{"formula": "BeBaAsH", "sg": "P4/nmm", "xc": "DFT (r2SCAN)", "B_0 [GPa]": 53}
{"formula": "La6Sb2Te3Se", "sg": "C2/m", "case": "121Sb Mössbauer spectrum", "xc": "r²SCAN+rVV10", "δ(Sb) relative to InSb [mm/s]": 1.19, "antimony nuclear quadrupole coupling e²Qq [mm/s]": -0.55, "principal component of the electric field gradient at the antimony site [×10²¹ V/m²]": 1.26, "quadrupole asymmetry parameter for antimony": 0.64}
{"formula": "MgAg4Zn3", "sg": "P4/mmm", "xc": "DFT (r2SCAN)", "principal component of the electric field gradient at the magnesium site [×10²¹ V/m²]": -0.13, "quadrupole asymmetry parameter for magnesium": 0.00, "magnitude of C_Q(Mg) [MHz]": 0.613, "highest Mg NQR frequency [MHz]": 0.184, "principal component of the electric field gradient at the silver site [×10²¹ V/m²]": -0.98, "quadrupole asymmetry parameter for silver": 0.37}
{"formula": "cadmium uranium bromide (CdUBr6)", "sg": "C2/m", "xc": "hybrid DFT (HSE06)", "calculated direct gap E_g^dir [eV]": 3.01}
{"formula": "Ti-Ta-Rh compound TiTaRh6", "sg": "P4/mmm", "xc": "DFT (r2SCAN)", "shear elastic modulus [GPa]": 156, "elastic modulus [GPa]": 392, "Poisson's ratio ν": 0.26, "calculated density [g/cm^3]": 12.4, "inverse volume compressibility [GPa]": 270, "universal anisotropy index A^U": 0.39}
{"formula": "C2H4N4", "sg": "Cc", "xc": "r²SCAN+rVV10", "density-of-states mass of conduction electrons [m_0]": 11, "conduction band effective density of states N_c at room temperature [per cm³]": 8.7e+20, "energy separation between the two lowest conduction bands [eV]": 0.03, "hole eff. mass [m_0]": 15, "hole density-of-states effective mass [m_0]": 17, "effective density of states at the valence band edge at room temperature [per cm³]": 1.7e+21}
{"formula": "Sr4GaBi4", "sg": "P42/nmc", "xc": "r²SCAN+rVV10", "avg. Bader charge (Sr) [e]": 1.39, "avg. Bader charge (Ga) [e]": -0.03, "avg. Bader charge (Bi) [e]": -1.38}
{"formula": "Ca5Pt2Ga", "sg": "I4/mcm", "xc": "DFT (r2SCAN)", "interband contribution to ε_2 at 0.5 eV": 62, "interband contribution to ε_2 at 0.75 eV": 38, "interband contribution to ε_2 at 1 eV": 28, "interband contribution to ε_2 at 1.25 eV": 25, "interband contribution to ε_2 at 1.5 eV": 25, "interband contribution to ε_2 at 2 eV": 14}
{"formula": "mercury indium bromide (Hg4InBr)", "sg": "P-1", "xc": "DFT (r2SCAN)", "interband contribution to ε_2 at 0.5 eV": 9.0, "interband contribution to ε_2 at 0.75 eV": 12, "interband contribution to ε_2 at 1 eV": 16, "interband contribution to ε_2 at 1.25 eV": 16, "interband contribution to ε_2 at 1.5 eV": 19, "interband contribution to ε_2 at 2 eV": 22}
{"formula": "ordered Cs0.5Rb0.5BiO2", "sg": "C2", "xc": "DFT (r2SCAN)", "avg. Bader charge (Cs) [e]": 0.83, "avg. Bader charge (Rb) [e]": 0.85, "avg. Bader charge (Bi) [e]": 1.69, "avg. Bader charge (O) [e]": -1.27}
{"formula": "Zr-Fe-Zn compound Zr5FeZn4", "sg": "P4/mmm", "xc": "DFT (r2SCAN)", "heat of formation [eV atom⁻¹]": -0.27}
{"formula": "ScRhPd2", "sg": "P4/mmm", "xc": "DFT (r2SCAN)", "occupation n_3d per Sc atom": 1.7, "Sc 3d-band center vs. E_F (occupied states) [eV]": -2.53, "occupation n_4d per Rh atom": 8.4, "Rh 4d-band center vs. E_F (occupied states) [eV]": -2.05, "occupation n_4d per Pd atom": 9.3, "Pd 4d-band center vs. E_F (occupied states) [eV]": -3.06}
{"formula": "Y-Rh-Pt compound Y3Rh7Pt2", "sg": "R-3m", "xc": "DFT (r2SCAN)", "calculated E_g (with SOC) [eV]": 0.00}
{"formula": "lanthanum cadmium platinum oxide (La2CdPtO6)", "sg": "P21/c", "xc": "hybrid DFT (HSE06)", "calculated band gap [eV]": 3.27}
{"formula": "C12H12CuN4O4", "sg": "C2/c", "xc": "r²SCAN+rVV10", "effective density of states at the valence band edge at room temperature [per cm³]": 2.7e+20, "energy separation to the next valence band of the same spin [eV]": 0.06, "energy spacing ΔE between the α- and β-spin valence-band tops [eV]": 0.12}
{"formula": "SrAgScF6", "sg": "P-31c", "xc": "DFT (r2SCAN)", "shear elastic modulus [GPa]": 17.1, "elastic modulus [GPa]": 46.7, "Poisson's ratio ν": 0.36, "calculated density [g/cm^3]": 4.00, "inverse volume compressibility [GPa]": 52.2, "universal anisotropy index A^U": 1.9}